Computed values

Hf3Nb4C2N5 in No. 1, O_N defect (site 3 of 5), 1/10 substitution by GAM (remark: doubtful: the cells may differ in a second way, such as a distortion that only some of them made, so their differences needn't come from the stated change) -> N(E) within ~0.4 eV of EF 0.304 states/eV per atom
La2Zn3Al6 in No. 157, Lu_La defect, 1/6 substitution by HSE06 -> N(E) within ~0.4 eV of EF 0.229 states/eV per atom
ZrNi4Ga in No. 216 by r2SCAN+SOC -> N(E) within ~0.4 eV of EF 0.794 states/eV per atom
NpCuPO in No. 129, Lu_Np defect, 1/8 substitution by r²SCAN -> N(E) within ~0.4 eV of EF 0.353 states/eV per atom, near-EF spin polarization 55.02 %, cell spin magnetic moment 21.23 μB, largest atomic spin magnetic moment 2.870 μB
Ti2ZnN MAX phase, Sb_Zn defect, 1/8 substitution by r2SCAN+SOC -> N(E) within ~0.4 eV of EF 0.446 states/eV per atom
lacunar spinel V4AlS8 in No. 216, O_S defect (3-fold site), 12.5% O doping by r²SCAN (remark: doubtful: the average over energy may be far from the value at the Fermi level itself, and can even change the other way) -> N(E) within ~0.4 eV of EF 0.257 states/eV per atom, near-EF spin polarization 3.92 %
Hf6NiSi2 in No. 189, Ge_Si defect, 1/6 substitution by SG4 -> N(E) within ~0.4 eV of EF 0.878 states/eV per atom
CaLa2SbN in No. 123 by HSEsol -> N(E) within ~0.4 eV of EF 0.520 states/eV per atom
AuCu5Sn5Bi in No. 1, neutral Cu_Sn defect (site 2 of 5), 24-site supercell by r2SCAN+SOC -> N(E) within ~0.4 eV of EF 0.347 states/eV per atom
ZrCo4Cu in F-43m, Pd substituting for Cu, 1 in 4 by optB86b-vdW -> N(E) within ~0.4 eV of EF 1.256 states/eV per atom, near-EF spin polarization -61.39 %, cell spin magnetic moment 18.79 μB, largest atomic spin magnetic moment 1.285 μB
WPd2 in No. 71, neutral Pd_W defect, 27-site supercell by r2SCAN-L -> N(E) within ~0.4 eV of EF 0.659 states/eV per atom
Y2CrPt3Si4 in No. 115, neutral H_i defect, 30-site supercell by r2SCAN+rVV10 -> N(E) within ~0.4 eV of EF 0.315 states/eV per atom, near-EF spin polarization -0.48 %, cell spin magnetic moment 8.108 μB, largest atomic spin magnetic moment 2.827 μB
ordered AlP0.5As0.5 in No. 166, neutral As_P defect, 32-site supercell by r²SCAN -> N(E) within ~0.4 eV of EF 0.281 states/eV per atom
Ti3InN in Cmmm, As substituting for N, 1 in 6 by vdW-DF2 -> N(E) within ~0.4 eV of EF 0.747 states/eV per atom
TiMo3Te8 in Pmm2 by MVS -> N(E) within ~0.4 eV of EF 0.402 states/eV per atom
Sc4InC2S in P-6m2, neutral N interstitial, 32-atom cell by GGA-PBEsol -> N(E) within ~0.4 eV of EF 0.338 states/eV per atom
Mo2CrMn3 in No. 166, substitutional vanadium on the Cr site, 1/4 substitution by GGA-PBEsol -> N(E) within ~0.4 eV of EF 1.346 states/eV per atom
Ta3In in Pm-3n, neutral Ta-on-In antisite, 32-atom cell by HISS -> N(E) within ~0.4 eV of EF 0.875 states/eV per atom
NiAu3As8 in No. 148, neutral V_As defect (next to 1 As, 2 Au and 1 Ni), 24-site supercell by GGA-PBEsol -> N(E) within ~0.4 eV of EF 0.421 states/eV per atom
WCrFe in No. 74 by SOGGA -> N(E) within ~0.4 eV of EF 1.199 states/eV per atom
TiV5Sb2 in No. 115 by r2SCAN+D3(BJ)+SOC -> N(E) within ~0.4 eV of EF 0.999 states/eV per atom
Ag4Al5 in No. 2, Li_Ag defect (site 1 of 2), 1/16 substitution by r2SCAN+D3(BJ)-ATM -> N(E) within ~0.4 eV of EF 0.316 states/eV per atom
ordered Mg2PtIn0.5Al0.5 in No. 187, Zn_In defect, 1/4 substitution by TM (remark: doubtful) -> N(E) within ~0.4 eV of EF 0.325 states/eV per atom
HfZrN in No. 156, C_N defect, 1/9 substitution by r²SCAN -> N(E) within ~0.4 eV of EF 0.677 states/eV per atom